{"compound": "FePd9Sn2", "space_group": "P4/mmm", "system": "neutral O interstitial, 24-atom cell", "method": "MVS", "near-Fermi-level density of states (DOS, window half-width ≈ 0.4 eV) [states/eV per atom]": 0.447, "spin polarisation of the electronic states near the Fermi level [%]": -21.40, "net spin magnetization integrated over the cell [Bohr magnetons]": 8.95, "maximum spin magnetic moment on a single atom [Bohr magnetons]": 3.558}
{"compound": "monoclinic ZrTiSe3Te", "space_group": "No. 6", "method": "rVV10", "near-Fermi-level density of states (DOS, window half-width ≈ 0.4 eV) [states/eV per atom]": 0.385}
{"compound": "tetragonal MnFeAl2", "space_group": "No. 119", "system": "neutral V(Al) (site 1 of 2), 36-atom cell", "method": "r²SCAN+rVV10", "near-Fermi-level density of states (DOS, window half-width ≈ 0.4 eV) [states/eV per atom]": 0.454, "spin polarisation of the electronic states near the Fermi level [%]": -52.33, "net spin magnetization integrated over the cell [Bohr magnetons]": 50.06, "maximum spin magnetic moment on a single atom [Bohr magnetons]": 3.471}
{"compound": "tetragonal Ti2TaSb", "space_group": "No. 131", "method": "r²SCAN", "near-Fermi-level density of states (DOS, window half-width ≈ 0.4 eV) [states/eV per atom]": 1.215}
{"compound": "MgNiSi", "space_group": "I4/mmm", "method": "r²SCAN+rVV10+SOC", "near-Fermi-level density of states (DOS, window half-width ≈ 0.4 eV) [states/eV per atom]": 0.494}
{"compound": "orthorhombic VZn5Pt3", "space_group": "No. 44", "method": "GGA-PBEsol", "near-Fermi-level density of states (DOS, window half-width ≈ 0.4 eV) [states/eV per atom]": 0.567, "spin polarisation of the electronic states near the Fermi level [%]": 25.20, "maximum spin magnetic moment on a single atom [Bohr magnetons]": 1.125}
{"compound": "orthorhombic FeAl3Si2", "space_group": "No. 60", "system": "Zn(Si), 1 in 8", "method": "LDA", "remark": "doubtful: the average over energy may be far from the value at the Fermi level itself, and can even change the other way", "near-Fermi-level density of states (DOS, window half-width ≈ 0.4 eV) [states/eV per atom]": 0.295}
{"compound": "tetragonal In2CuMnS4", "space_group": "No. 121", "system": "neutral V(S), 32-atom cell", "method": "GGA-PBEsol", "near-Fermi-level density of states (DOS, window half-width ≈ 0.4 eV) [states/eV per atom]": 0.287, "spin polarisation of the electronic states near the Fermi level [%]": -45.34, "net spin magnetization integrated over the cell [Bohr magnetons]": 17.57, "maximum spin magnetic moment on a single atom [Bohr magnetons]": 3.977}